Calculated properties

- ordered Hf0.5Ti0.5Al3 (P-6m2, #187): r2SCAN meta-GGA density of states within about 0.2 eV of the Fermi level 0.543 states/eV per atom
- ordered Ba1.5Sr0.5BiInS5 (Cm, #8): PET-OMat-S+D3(BJ) (machine-learned potential) volume 26.4 Å³ per atom
- Mg3ZrTi2Pd6 (Immm, #71): PET-OMAD-S (machine-learned potential) (remark: without LO-TO splitting) top optical phonon 300 cm⁻¹
- TiCo2In (Fm-3m): SevenNet-l3i5 (machine-learned potential) lowest optical phonon at the zone centre (negative if imaginary) 89.95 cm⁻¹
- LuCdPO (R-3m, #166): DFT (PBEsol) mean electron mass 0.25 electron masses
- GeSe2 (I-42d, #122), biaxial ε∥ = +3%, (110) plane: rVV10 (remark: doubtful: it relaxed to a cell whose proportions differ from the given one's by over 8%) volume 28.8 Å³ per atom
- ordered Lu2TiMg0.5Zn0.5N (I4/mmm, #139): r2SCAN meta-GGA energy of formation -0.83 eV per atom
- Na2CaGeCl6 (R3, #146), 2 GPa: DFT (PBEsol) lowest optical phonon at the zone centre (negative if imaginary) 73.22 cm⁻¹, mean electronic relative permittivity 3.434, long-wavelength refractive index (mean over directions) 1.853, birefringence (extraordinary less ordinary index) 0.003
- half-Heusler TaIrGe: r2SCAN meta-GGA bulk modulus 217 GPa
- Ba2IrCu (R3m): DFT (PBEsol) (remark: doubtful) resistivity from phonons at 300 K (in the basal plane) 32.46 μΩ cm, resistivity from phonons at 300 K (along c) 14.38 μΩ cm, electron-phonon coupling constant λ 0.084, electrons' mean free path at 300 K 26.40 nm
- RbLuS2 (P6_3/mmc, #194), lattice parameters set to RbScS2 values: r2SCAN meta-GGA mean distance to the nearest neighbour 2.802 Å, mean distance from the Lu site to its 6 nearest neighbours 2.665 Å
- ordered In0.8Ga0.2As0.8Sb0.2 (R3m, #160): DFT (PBEsol) volume 28.3 Å³ per atom